Simulation summary

Formula & Space group & Case & Theory & Remark & Result & measured \\
\hline
NbAu₅ & Cmmm & -2.4% uniaxial strain along [001] & MACE-MPA-0 (machine-learned potential) & doubtful: it relaxed to a cell whose proportions differ from the given one's by over 8%; without LO-TO splitting & highest-frequency Γ mode without LO–TO splitting 147 cm^-1 & - \\
ZnAl2Te4 & I-4 & - & HSE & - & calculated min. direct gap 2.517 eV & - \\
CaZrN₂ & R3̄m & - & LDA & - & calculated bandgap energy 0.36 eV & - \\
Ag₃Au₃H₄F₂ & Cm & - & LDA & - & volume per atom 12.7 Å^3/atom & - \\
hexagonal GeSb₄Te₇ & - & +1.5% uniaxial strain along [11-20] & HSE & - & calculated bandgap energy 0.48 eV & GeSb4Te7 (amorphous): optical gap = 0.5 eV (film, optical transmission) \\
Ba₅Au₂O₈ & I4/mmm & - & r²SCAN & - & calculated min. direct gap 1.669 eV & - \\
Au2ZnSiS2Se2 & C2 & - & HSE & - & mean bond length between the Au site and its 4 nearest neighbours 2.622 Å & - \\
V₂Ru & I4/mmm & - & LDA & - & C13 169.0 GPa; C33 468.4 GPa; C44 108.3 GPa; Poisson's ratio from the Hill-averaged bulk and shear moduli 0.310; isotropic aggregate VP 6.932 km/s; polycrystalline shear wave velocity 3.639 km/s & - \\
Zn₃S₂Te & R3m & - & GGA-PBEsol & without LO-TO splitting & highest-frequency Γ mode without LO–TO splitting 329 cm^-1 & - \\
W2B3 & Imm2 & - & AM05 & - & volume per atom 9.6 Å^3/atom & - \\
Ca₃PbGa₄O₁₀ & P1 & - & GGA-PBEsol & - & K0 134 GPa & - \\
BaSrTiS₄ & P2₁/m & - & HSE & - & unit-cell parameter a 6.880 Å; lattice constant b 6.795 Å; c lattice constant 8.638 Å; mass density 3.472 g cm⁻³; nearest-neighbor distance averaged over all atoms 2.481 Å; conventional unit-cell parameter β 108.2 degrees & - \\
KRb₃Cl₄F₄ & Amm2 & - & SevenNet-l3i5 (machine-learned potential) & - & enthalpy of formation -1.85 eV/atom & - \\
ZrPt₂Ag & I4/mmm & - & r²SCAN & - & basal-plane ρλ 18.49 10⁻¹⁶ Ω m²; c-axis resistivity–mean free path product 10.74 10⁻¹⁶ Ω m² & - \\
Ti₃TaC & Pm3̄m & - & r2SCAN+D3(BJ)+SOC & - & density of states within about 0.2 eV of the Fermi energy 0.903 states/eV per atom & - \\
Al2Ga2PAs3 & Pmm2 & - & GGA-PBEsol & - & volume per atom 22.1 Å^3/atom & - \\